formula	space group	case	method	remark	result
CaAu₆Zn₆	P6/mmm	neutral nitrogen interstitial, 39 atoms/cell	HSE12	-	average DOS within approximately ±0.4 eV of the Fermi level 0.256 states/eV per atom
Ca₃Au₂AgIn₃(10-10) slab	P-62m	13.7 Å thick film	WC	-	work function 2.6 eV
TiCl2	Fmm2	sheet, 3 layers	DFT (LDA)	-	calculated energy gap 0.8 eV
PdSe6Cl2	P21/c	P substituting for Se (site 1 of 3), 1 in 24	DFT (LDA)	doubtful	calculated widest band gap in the vicinity of the Fermi level 0.428 eV
ScZrPtPd	F-43m	(110) surface, 9.3 Å film	PET-OMAD-S (machine-learned potential)	-	specific surface energy 1.2 J m-2
NaCaCoH6	F-43m	(110) surface, 7.3 Å film	hybrid DFT (HSE06)	-	specific surface energy 0.6 J m-2
SnPb	I-4m2	-	hybrid DFT (HSE06)	doubtful: the k-mesh, or the interpolation on it, may be too coarse	average DOS within approximately ±0.4 eV of the Fermi level 0.492 states/eV per atom
Ca₂Pt₂Pd₂P₃	I-4m2	-	HISS	-	average DOS within approximately ±0.4 eV of the Fermi level 0.235 states/eV per atom
Cr₇NiMo₈B₈	Cm	-	DFT (r2SCAN)	-	volume per atom 11 Å³ per atom
TiPd(110) slab	P4/mmm	15.8 Å thick film	hybrid DFT (HSE06)	-	average DOS within approximately ±0.2 eV of the Fermi level 1.012 states/eV per atom
Sr₆IrRhC₆P₄N₂	Pm	-	DFT (PBEsol)	-	B0 32 GPa
Zr₂VCu₃	R-3m	-	hybrid DFT (HSE06)	-	formation energy -0.1 eV atom⁻¹